Computed values

r²SCAN+U fit to orders, mean field predicts that monoclinic Fe3LaO6 (C2/m, no. 12) (transition: Néel) has a mean-field Néel temperature T_N from energy mapping of 71 K.

r²SCAN fit to orders, mean field predicts that rhombohedral AsLiMn (R-3m, no. 166) (transition: Néel) has a mean-field Néel temperature T_N from energy mapping of 815 K.